Calculated properties

ωB97X-D3(BJ) run on gaseous BCl2F finished: μ_tot = 0.28 D
DFT (r2SCAN) run on anatase TiO2 (space group I41/amd), Cr on Ti's site, in its lowest form at each charge (remark: the supercell may bias an open shell's anisotropy; not checked against measurements) finished: formation energy shift per percent of tensile biaxial (001) strain, q = -1, at EF = EV = -81 meV/%, first derivative of the defect formation energy with respect to tensile strain, [100] uniaxial stress, q = -1, Fermi level pinned at the top of the valence band = -33 meV/%
r²SCAN+rVV10//rev-vdW-DF2 run on the reaction Ti(N(CH3)2)2(HCl)(NH2)Cl* → Ti(N(CH3)2)2(NH2)Cl* + HCl* on N/Ti-terminated TiN(100) (remark: the same calculation in rev-vdW-DF2 missed its lab check; freeing the products takes more than this barrier; only an estimate, as no saddle converged; a reactant or product has no intact minimum) finished: activation energy (Ea) relative to the adsorbed reactant state = 0.21 eV
RPBE//r²SCAN+rVV10 run on otherwise adsorbate-free Si(001)-(2×1), reaction H* + H* → H2(g) (recombinative desorption) at neighbouring atoms of two dimers in one row (Ge-H and Ge-H), 2.36 nm² cell (remark: not checked against measurements; a state with two lone dangling bonds may have a lower, spin-polarized form) finished: E_rxn to fully separated products = 0.53 eV, reaction energy, final state = products on the surface before desorption = 0.55 eV, E_des of the gaseous product = -0.02 eV
ωB97M-V/SMD//B3LYP-D4 run on the aqueous oxidation of the Ge-H bond of Ge(SiH3)2F-H (a cluster model of SiGe) by HO2⁻, 3 further explicit waters, etchant at 1 mol/L, multistep oxidation (remark: this method missed its lab check; the change with temperature is unreliable; probably too high, as this functional overestimates saddles with a long O-O bond; ωB97M-V's barriers for Ge and SiGe are far above those from measured etch rates) finished: Gibbs energy of activation at 80 °C taken as the largest increase from the reactants or any preceding minimum = 117.8 kJ/mol, base-10 logarithm of the per-bond Eyring rate in s⁻¹ at 80 °C and an etchant concentration of 1 mol L⁻¹ = -4.6
DFT (r2SCAN) run on zinc-blende GaAs (space group F-43m), B on Ga's site next to a vacancy of As, charge +1, atom: Ga with 3 As at 2.50 to 2.62 Å and 1 Ga at 2.90 Å, 2.0 Å from the defect (remark: the vacancy's electrons may be shared out unevenly) finished: ground-state Bader charge of Ga = 0.45 e, Δq_Bader(Ga) relative to the pristine bulk = -0.22 e
harmonic transition-state theory on RPBE//rev-vdW-DF2 run on step in which adsorbed CH3CH(CH3)NC(CH3)NC(CH2)CH2 and adsorbed O react to give adsorbed CH3CH(CH2)NC(CH3)NC(CH2)CH2 and adsorbed OH on Cu(111) finished: lg(kf/s⁻¹) at 200 °C, site-normalised, unit coverages = 0.2, lg(kf/s⁻¹) at 300 °C, site-normalised, unit coverages = 2.4, lg(kf/s⁻¹) at 400 °C, site-normalised, unit coverages = 3.9, log₁₀(k_−1/s⁻¹), reverse step, per site with θ = 1 for each reacting adsorbate, T = 300 °C = 4.5
DFT (r2SCAN) run on a-InGaZnO4 (cooling rate 3 K/ps), Zn atom (neighbours O at 1.90, 1.90 and 2.02 Å; nearest metal Zn at 3.00 Å; 1.75 Å from the defect) at an O vacancy (charge +1; the missing O was bonded to 2 In, 1 Ga and 1 Zn; nearest metals Zn at 1.8 Å, In at 2.0 Å, Ga at 2.1 Å, In at 3.1 Å and Ga at 3.6 Å) (remark: not checked against measurements; a learned potential made the glass; it may ionize in a larger cell; the isotropic part lacks core polarization; this form is never the stable one in HSE06) finished: ⁶⁷Zn isotropic hf coupling = 85.0 MHz, ⁶⁷Zn HFC tensor principal value of least magnitude = 74.0 MHz, ⁶⁷Zn HFC tensor principal value of intermediate magnitude = 82.0 MHz, principal ⁶⁷Zn HFCC (largest in magnitude) = 97.0 MHz
B3LYP-D4/C-PCM run on intermediate in the aqueous cleavage of the Si-N bond of Si(NHSiH3)3-NH2 (a cluster model of silicon nitride) by HF2⁻, 3 further explicit waters, etchant at 1 mol/L, associative path; at this point: adduct finished: r(Si–N_leaving) = 1.980 angstrom, new Si–F bond length = 1.753 angstrom, angle θ between the newly formed bond and the bond to the leaving group (LG) = 180 degrees
HSE06 on r²SCAN geometries run on a-InGaZnO (In:Ga:Zn = 3:1:2), O atom (neighbours Zn at 1.94 Å (which has 4 O), In at 2.08 Å (5 O), In at 2.13 Å (5 O); 2.63 Å from the defect) at an O vacancy holding two H (charge 0; as two H on metals; the missing O was bonded to 4 In; nearest metals In at 1.9 Å, In at 2.2 Å, In at 2.4 Å, In at 2.4 Å and Ga at 3.4 Å) (remark: such values missed their lab check; a learned potential made the glass) finished: C_Q(¹⁷O) = 5.63 MHz, η (EFG) = 0.36
r²SCAN molecular dynamics run on rearranged form of amorphous SiO2 with F, one impact of a neutral 25 eV Ar atom, incident along the normal, on a line that passes 0.81 Å from F at the top and 1.47 Å from Si 1.3 Å below the top, slab at 0 K, depths below the host's highest atom, negative above it (remark: the total energy wasn't well conserved; one trajectory, not a mean; a learned potential made the glass) finished: projectile KE after 37.2 fs = 9.88 eV, projectile KE after 47.2 fs = 9.89 eV, projectile KE after 98.4 fs = 2.82 eV, projectile KE after 235.2 fs = 1.05 eV, projectile KE after 352 fs = 1.04 eV, projectile KE after 522.2 fs = 0.76 eV
r²SCAN+rVV10//rev-vdW-DF2 run on Me-amd adsorbed on Ru(0001) precovered with 9.8 O per nm², 1.02 nm² cell, Me-amd: N,N'-dimethylacetamidinate (remark: the same calculation in rev-vdW-DF2 missed its lab check on clean surfaces) finished: formation energy relative to CH4(g), NH3(g) and H2(g) = 3.17 eV, adsorption energy difference from the bare surface (positive if weaker) = 0.30 eV
rev-vdW-DF2 run on elementary step HCO* + * → CH* + O* on Pt(111) (remark: not checked against measurements) finished: reaction energy relative to isolated adsorbed species, without coadsorbate interactions = 0.27 eV
r²SCAN + Kubo-Greenwood on PBEsol geometries run on molybdenum disilicide (MoSi2) (space group I4/mmm, No. 139), oxygen atoms inserted at random interstitial positions, 12.2 per 100 lattice sites, atoms at rest, averaged over directions (remark: not checked against measurements; the cells have too few levels near the Fermi level for a sure extrapolation; the true value may be far higher, owing to localization; it may even be an insulator; the host has few or slow carriers, so it may be off severalfold; a cell changed shape, which a film might not allow; not fully relaxed) finished: electrical resistivity in the T → 0 limit = 1090 μΩ-cm, residual electrical resistivity normalized by defect concentration = 90 μΩ cm per % of sites
ωB97M-V without VV10//ωB97X-D3(BJ) run on gaseous Zn(nPr), name: propylzinc finished: μ_tot = 0.57 D
r²SCAN+rVV10 run on Zn-Mo co-doped m-ZrO2 (P21/c), 3.12 cat% Zn and 3.12 cat% Mo, stress-free, one quasi-random Zr30ZnMoO64 cell (remark: not checked against measurements) finished: bulk modulus (Voigt–Reuss–Hill average) = 159 GPa, polycrystalline shear modulus in the Hill approximation = 88 GPa